crystal & symmetry & system & functional & remark & formation energy E_f [eV] \\
\hline
Pd12Ag3Ge & P4/mmm & neutral Ge-on-Pd antisite (site 1 of 5), 32-atom cell, from the pure elements & TM & doubtful: it includes the strain energy of another functional's geometry & -1.47 \\
Ca2 Se4 Sr1 Y1 & P2/m & neutral point defect Va_Ca (site 2 of 2), supercell size: 32 atoms, reference: pure elements & DFT (r2SCAN) & - & 1.98 \\
Ge6 Ru7 Zr4 & Im-3m & neutral point defect Va_Ru (12-fold site), supercell size: 34 atoms, reference: pure elements & DFT (r2SCAN) & - & 1.72 \\
Zr6AgIn & Pm-3 & neutral In vacancy, 32-atom cell, from the pure elements & DFT (r2SCAN) & - & 4.04 \\
Mo2 S8 Ti1 W1 & Pmm2 & neutral point defect Mo_i, supercell size: 24 atoms, reference: pure elements & HSE06+D3(BJ) & doubtful: it includes the strain energy of another functional's geometry & -0.25 \\
C1 Cr1 N1 Nb1 & P4/mmm & neutral point defect Va_C, supercell size: 32 atoms, reference: pure elements & DFT-PBEsol & - & 0.37 \\
cesium octahydrotriborate (CsB3H8) & Cmcm & neutral point defect Va_H (site 2 of 3), supercell size: 72 atoms, reference: pure elements & DFT (r2SCAN) & - & 1.30 \\
Al3 In3 N8 Y2 & P-4 & neutral point defect Va_Al (site 1 of 2), supercell size: 32 atoms, reference: pure elements & hybrid DFT (HSE06) & doubtful: it includes the strain energy of another functional's geometry & 9.36 \\
Hf1 Mg1 O7 Ti2 & C2 & neutral point defect Va_O (site 3 of 4), supercell size: 33 atoms, reference: pure elements & r2SCAN+rVV10 & doubtful: it includes the strain energy of another functional's geometry & 6.16 \\
In6GaP4As3 & P1 & neutral In vacancy (site 1 of 6), 28-atom cell, from the pure elements & MACE-MPA-0+D3(BJ) (machine-learned potential) & - & 2.82 \\
Ga1 In3 Mg2 O8 & R-3m & neutral point defect Ga_In, supercell size: 56 atoms, reference: pure elements & DFT-PBEsol & - & -0.86 \\
Al1 Mo1 O8 Sr4 & Cmmm & neutral point defect Va_O (next to 1 Al), supercell size: 28 atoms, reference: pure elements & DFT-PBEsol & - & 5.08 \\
Au1 Y2 Zn1 & P4/mmm & neutral point defect Y_Zn, supercell size: 32 atoms, reference: pure elements & PET-OMat-S (machine-learned potential) & - & 1.96 \\
Mo6 Ta1 V1 & P4/mmm & neutral vanadium-on-Mo antisite defect (site 2 of 3), supercell size: 32 atoms, reference: pure elements & BEEF-vdW & doubtful: it includes the strain energy of another functional's geometry & -0.13 \\
Mg1 S2 Zn1 & Pna21 & neutral point defect Va_S (site 2 of 2), supercell size: 32 atoms, reference: pure elements & hybrid DFT (HSE06) & - & 4.25 \\
Sc2GaAl2N5 & R-3m & neutral Al-on-Ga antisite, 40-atom cell, from the pure elements & DFT-PBEsol & - & -2.31 \\